low-density amorphous InGaZnO4 (5.24 g/cm³), O atom (neighbours Ga at 1.88 Å (which has 3 O), Ga at 1.88 Å (4 O), Zn at 2.08 Å (4 O), Zn at 2.34 Å (4 O); 2.84 Å from the defect) at an O vacancy holding one H (charge +1; as H on metal; the missing O was bonded to 1 In, 1 Ga and 1 Zn; nearest metals Ga at 1.5 Å, Zn at 2.4 Å, In at 3.3 Å, Zn at 3.4 Å and Zn at 3.4 Å)
functional: r2SCAN ΔSCF
remark: not checked against measurements; a learned potential made the glass; without the cell's charged background, about 0.2 eV higher per unit of positive charge
core-level O 1s binding-energy shift (relative to its element's mean in the defect-free film): 0.69 eV

OH-terminated MgO(111) with a bridging OH density of 13.1 nm⁻², O atom (in HMgO; bonded to H and Mg) of the adsorbed product of the step O-Mg(C5H5)* + H2O → O-Mg(OH)* + CpH (earlier: MgCp2 binds at O-H and loses Cp as CpH), coverage 1.09 per nm²
functional: PBEsol ΔSCF on r2SCAN+rVV10 geometries
remark: not checked against measurements; the product may have lower forms
core-level O 1s binding-energy shift (relative to O bonded to 2 H in gaseous H2O): -6.26 eV

Si2N2O (space group Cmc21), Sn on Si's site, charge 0, atom: O with 1 Si at 1.62 Å and 1 Sn at 1.92 Å, 1.9 Å from the defect
functional: PBEsol ΔSCF on r2SCAN geometries
remark: such values missed their lab check
core-level O 1s binding-energy shift (relative to the perfect crystal): -0.54 eV

monoclinic O2Zr (space group P2_1/c), Mg replacing Zr complexed with a H interstitial, charge -1, atom: O with 3 Zr at 2.10 to 2.24 Å and 1 Mg at 2.14 Å, 2.1 Å from the defect
functional: PBEsol ΔSCF on r2SCAN geometries
remark: such values missed their lab check
core-level O 1s binding-energy shift (relative to the same site in the perfect crystal): -0.55 eV
core-level O 1s binding-energy shift (relative to the mean over O's sites in the perfect crystal): -0.33 eV

wurtzite AlN (space group P63mc), Mg on Al's site next to O on N's site, charge 0, atom: O with 3 Al at 1.89 to 1.91 Å and 1 Mg at 2.08 Å, part of the defect
functional: PBEsol ΔSCF on r2SCAN geometries
remark: such values missed their lab check
core-level O 1s binding-energy shift (relative to O on N's site at charge +1): -0.82 eV

α-cristobalite SiO2(101) with 4.9 single silanols per nm², O atom (in CHNO; bonded to C; accepting 2 H bonds from O) of reacted HNCO (turned into CH2NO2 (with OH from the slab, on Si)), coverage 0.61 per nm²
functional: r2SCAN ΔSCF on r2SCAN+rVV10 geometries
remark: not checked against measurements; other products may be lower
core-level O 1s binding-energy shift (relative to O bonded to C in gaseous HNCO): -2.47 eV
initial-state part of the O 1s shift (relative to O bonded to C in gaseous HNCO): -1.03 eV
final-state (screening) part of the O 1s shift (relative to O bonded to C in gaseous HNCO): -1.44 eV

amorphous HfO2 film on amorphous Al2O3, O atom (bonded to 1 Al at 1.74 Å and 2 Hf at 2.07 to 2.12 Å; 2.3 Å from the defect's centre; 0.5 Å into the amorphous Al2O3 from the interface) at an O vacancy (charge 0; 1.9 Å into the amorphous Al2O3 from the interface) in a stack
functional: HSE06 ΔSCF
remark: atoms' shifts narrowly missed their lab check; one small model of the interface; the band offset between the layers probably has the wrong sign
core-level O 1s binding-energy shift (relative to the mean line inside the amorphous HfO2 without the defect): 0.64 eV

amorphous In-Ga-Zn oxide (In:Ga:Zn = 2:1:1), O atom (of a hydroxyl; neighbours In at 2.20 Å (which has 5 O), In at 2.27 Å (6 O), In at 2.42 Å (6 O); H at 0.970 Å; 0.97 Å from the defect) at interstitial H (charge +1; as a hydroxyl; nearest metals In at 2.6 Å, In at 2.7 Å, In at 2.7 Å, Zn at 2.8 Å and Ga at 3.2 Å)
functional: LAK ΔSCF on r2SCAN geometries
remark: a learned potential made the glass; without the cell's charged background, about 0.2 eV higher per unit of positive charge
core-level O 1s binding-energy shift (relative to its element's mean in the defect-free film): 2.34 eV

amorphous indium zinc oxide with an atomic In:Zn ratio of 1:5, O atom (neighbours Zn at 1.95 Å (which has 4 O), Zn at 1.96 Å (4 O), Zn at 2.06 Å (4 O), Zn at 2.10 Å (4 O)), defect-free, quenched sample 2
functional: LAK ΔSCF on r2SCAN geometries
remark: not checked against measurements; a learned potential made the glass
core-level O 1s binding-energy shift (relative to its element's mean in the defect-free film): 0.35 eV

amorphous In-Ga-Zn oxide (In:Ga:Zn = 5:1:6), O atom (neighbours Zn at 1.95 Å (which has 4 O), Zn at 1.99 Å (4 O), Zn at 2.11 Å (5 O), In at 2.16 Å (6 O); 3.24 Å from the defect) at an O vacancy holding one H (charge +1; as H on metal; the missing O was bonded to 2 In and 2 Zn; nearest metals Zn at 2.2 Å, In at 2.2 Å, Zn at 2.6 Å, Zn at 2.6 Å and In at 2.7 Å)
functional: LAK ΔSCF on r2SCAN geometries
remark: not checked against measurements; a learned potential made the glass; without the cell's charged background, about 0.2 eV higher per unit of positive charge
core-level O 1s binding-energy shift (relative to its element's mean in the defect-free film): 0.11 eV

am-Ga2O3, O atom (neighbours Ga at 1.87 Å (which has 5 O), Ga at 1.89 Å (5 O), Ga at 1.89 Å (4 O); 2.71 Å from the defect) at an O vacancy (charge +2; the missing O was bonded to 3 Ga; nearest metals Ga at 1.9 Å, Ga at 2.1 Å, Ga at 2.3 Å, Ga at 3.0 Å and Ga at 3.1 Å)
functional: LAK ΔSCF on r2SCAN geometries
remark: not checked against measurements; a learned potential made the glass; includes a lasting rearrangement of the glass; without the cell's charged background, about 0.2 eV higher per unit of positive charge
core-level O 1s binding-energy shift (relative to its element's mean in the defect-free film): 0.24 eV

amorphous indium gallium oxide with an atomic In:Ga ratio of 3:1, O atom (neighbours Ga at 1.86 Å (which has 4 O), In at 2.16 Å (5 O), In at 2.26 Å (6 O); 2.71 Å from the defect) at an O vacancy holding one H (charge -1; as H on metal; the missing O was bonded to 2 In and 2 Ga; nearest metals Ga at 2.0 Å, In at 2.2 Å, In at 2.4 Å, Ga at 2.5 Å and Ga at 3.3 Å)
functional: r2SCAN ΔSCF
remark: not checked against measurements; a learned potential made the glass; it may ionize in a larger cell; metals trap two of the electrons, and in HSE06 such forms are almost never as stable as charge +1; includes a lasting rearrangement of the glass; without the cell's charged background, about 0.2 eV higher per unit of positive charge
core-level O 1s binding-energy shift (relative to its element's mean in the defect-free film): 0.47 eV